First-principles data

amorphous phase of In-Ga-Zn-O with 2:3:1 cation stoichiometry, O atom (bonded to 1 In and 2 Ga; 3.24 Å from the defect) at an O vacancy (charge 0; the missing O was bonded to 1 In, 1 Ga and 1 Zn; nearest metals In at 1.8 Å, Ga at 2.0 Å, Zn at 2.2 Å, In at 3.3 Å and In at 3.5 Å) | HSE06 on r2SCAN geometries (remark: such values missed their lab check; a learned potential made the glass; includes a lasting rearrangement of the glass) | NQCC C_Q for ¹⁷O 5.53 MHz
the reaction Rh(MeCp)(chd)* → Rh(cyclo[C(CH2)CHCHCHCH])(chd)* + H* on Rh(211) precovered with 7.3 CO per nm², 1.78 nm² cell, chd: 1,3-cyclohexadiene | RPBE//rev-vdW-DF2 (remark: the barrier may be too high, as the path starts above the reactants' lowest state) | saddle-point energy with respect to the gaseous reactant 1.80 eV | change in transition-state energy from the clean surface, with both energies relative to the gas 1.29 eV
HfSiO4 in I41/amd, C migration by the vacancy mechanism, path: the lowest for long-range travel along one line, on O's site, paired with a vacancy of O, charge -2 | hybrid DFT (HSE06) (remark: a rival form or path lies close; not checked against measurements) | ΔP$_{min}$, lowest principal value of the transition-state elastic dipole tensor less the orientational average of the ground-state one (P > 0 for expansion) 5.8 eV | intermediate principal component of the activation elastic dipole, saddle point minus orientation-averaged ground state (positive if it expands the crystal) 9.7 eV | highest principal value of the activation elastic dipole tensor (saddle point minus orientation-averaged ground state, positive for expansion) 20.0 eV
4H-SiC in P63mc, Al on Si's site next to Be on Si's site, 4H polytype, charge -1, spin 1, on the hexagonal site of Si and the hexagonal site of Si, about C1 symmetry, nucleus: Be with 3 C at 1.78 to 1.90 Å, part of the defect, 2.19 Å from the atom with the most spin | hybrid DFT (HSE06) (remark: the ground state is unsure) | ⁹Be hyperfine tensor principal value of least absolute size 2.80 MHz | middle in absolute value of the three ⁹Be principal hyperfine couplings 3.60 MHz | largest-magnitude principal ⁹Be hyperfine value 5.48 MHz